| Compound | System | Functional | Remark | Result |
|---|---|---|---|---|
| the gas-phase dissociative ionization e⁻ + SnFI3 → SnFI2 + I⁺ + 2 e⁻ | - | B2GP-PLYP-D3(BJ)//ωB97X-D3(BJ) | not checked against measurements | 0 K thermochemical limit for the reaction 12.61 eV |
| Si-site-doped SiGe (F-43m) with 8.7×10²⁰ Al atoms per cm³ (3.7% of that sublattice) | ordered alloy, periodic array of neutral dopants, at the undoped r2SCAN lattice, no spin-orbit coupling | TASK on r2SCAN geometries | the same calculation in HSE06 missed its lab check | optical mass m_opt of the pristine host in the rigid-band approximation (RBA) at equivalent hole doping 0.301 m_e; rigid-band unscreened plasma energy of the pristine host at equal hole density 1.99 eV |
| gas-phase unimolecular decomposition of the CF3CHFCHF2 cation to the CHF2CHF cation and neutral CF3 | parent molecule: 1,1,1,2,3,3-hexafluoropropane | ωB97M-V//ωB97X-D3(BJ) | not checked against measurements | energy of dissociation at 0 K 1.50 eV |
| organosilicate glass (SiCOH) with one methyl group to three Si (modelled as Si30C10O55H30) | one N2 molecule, at one cell's lowest site, centred 2.51 Å from the nearest atom of the undisturbed glass, closest contact N to H 2.62 Å, at rest | r2SCAN+rVV10 | the glass is a bond-switching model; a structure isn't fully relaxed | highest harmonic frequency of the guest (host atoms fixed) 2490 1/cm; 2nd highest harmonic frequency of the guest (host atoms fixed) 90 1/cm; 3rd highest guest harmonic frequency in the frozen-host approximation 80 1/cm; 4th highest harmonic vibrational wavenumber of the guest in the rigid glass 70 1/cm; 5th highest harmonic vibrational wavenumber of the guest in the rigid glass 60 1/cm; 6th highest harmonic vibrational wavenumber of the guest in the rigid glass 40 1/cm |
| Si adlayer on the Pt(111) surface | 1.29 nm² cell | optB88-vdW//rev-vdW-DF2 | - | adsorbate formation energy averaged over the layer, 0.8 nm⁻², with chemical potentials set by SiH4(g) and H2(g) -1.75 eV; adsorbate formation energy averaged over the layer, 2.3 nm⁻², with chemical potentials set by SiH4(g) and H2(g) -1.70 eV; adsorbate formation energy averaged over the layer, 4.7 nm⁻², with chemical potentials set by SiH4(g) and H2(g) -1.61 eV; adsorbate formation energy averaged over the layer, 5.4 nm⁻², with chemical potentials set by SiH4(g) and H2(g) -1.52 eV; adsorbate formation energy averaged over the layer, 9.3 nm⁻², with chemical potentials set by SiH4(g) and H2(g) -1.07 eV; adsorbate formation energy averaged over the layer, 15.5 nm⁻², with chemical potentials set by SiH4(g) and H2(g) -0.68 eV |
| a 5-layer stack of WSe2 in AbA CaC AbA BaB AcA stacking | sites lettered from the bottom, anions in capitals | r2SCAN+rVV10 | not checked against measurements | E_CBM(0.53 Γ→K) − E_vac (top side) -3.885 eV; contribution of layer 1 from the bottom to the conduction band minimum 9 %; contribution of layer 2 from the bottom to the conduction band minimum 30 %; contribution of layer 3 from the bottom to the conduction band minimum 32 %; contribution of layer 4 from the bottom to the conduction band minimum 23 %; contribution of layer 5 from the bottom to the conduction band minimum 5 % |
| bond scission of adsorbed CH2CHCHCCH2 that gives CH2CCHCCH2* and H* on molybdenum (111) | - | optB88-vdW//rev-vdW-DF2 | not checked against measurements | reaction energy with each species adsorbed separately -0.18 eV |
| AgCl(100) slab | reaction Ag* + Cl* + 2 PMe3(g) → Ag vacancy + AgCl(PMe3)2(g) at a top Ag atom (originally bonded to 4 Cl), 1.81 nm² cell | r2SCAN+rVV10 | not checked against measurements; the whole slab distorted, so it may not be the real surface | overall reaction energy per removed atom 0.21 eV |
| amorphous SiO2 with 4.1×10¹⁴ OH/cm² | reaction O-H* + O-Sn(NMe2)3* → (O)2Sn(NMe2)2* + HNMe2 (later ligand exchange; following O-H* + Sn(NMe2)4 → O-Sn(NMe2)3* + HNMe2; the grafted Sn is bonded to one O of the surface), 1.45 nm² cell | r2SCAN+rVV10 | one patch of a glass that a learned potential made | E_ZPE(TS) − E_ZPE(initial state) 0.00 eV; change in zero-point energy on reaction to the separated products -0.01 eV |
| isolated neutral Cd–Bi diatomic system | lowest electronic state found, spin-unrestricted | scalar-relativistic r2SCAN | spin-contaminated, so the true ground state's may differ | excess of α over β electrons at an interatomic distance of 0.6 Å 1 |
| m-HfO2 | O vacancy complexed with a Nb substitutional on Hf (V_O–Nb_Hf), on the O site with 4 Hf neighbours at a mean 2.20 Å, net spin 1 μB at charge -2 and 2 μB at charge -3, in a metastable form at charge -3 | HSE06 | one charge would lose its carrier to a band; from an extrapolated curve; such barriers missed their lab check, and real ones can be far lower | Marcus barrier for electron capture in charge state -2 0.20 eV |
| gas-phase reaction SiH3Cl → SiH3 + Cl | - | optB88-vdW//PBE0-D3(BJ) | not checked against measurements | molar enthalpy of reaction at 298 K 439.1 kJ mol⁻¹ |